{"formula": "WNi4Al", "sg": "F-43m", "xc": "RPA@PBEsol", "remark": "doubtful: it includes the strain energy of another functional's geometry", "formation energy from the elements [eV per atom]": 0.0}